Computed values

When Ba3ZnP2O (space group #123) is calculated with SevenNet-l3i5 (machine-learned potential), the shear modulus (Hill average) is 13.68 GPa, the Young's modulus (Hill average) is 36.64 GPa, the elastic constant C11 is 52.29 GPa, the elastic constant C12 is 22.73 GPa, the elastic constant C13 is 24.76 GPa and the elastic constant C33 is 112.9 GPa.